Calculated properties

NiK2P2 (#63) by Kwant, on bands from HSE06 with spin-orbit coupling (remark: or less) -> tunnel current density J_tun at a reverse voltage of 0.3 V -6 log₁₀ of A/cm²
CuRb2Br5 (#107) by Kwant, on bands from HSE06 with spin-orbit coupling (remark: for an indirect gap, without phonons) -> tunnel current density J_tun at a reverse voltage of 0.3 V 2.8 log₁₀ of A/cm²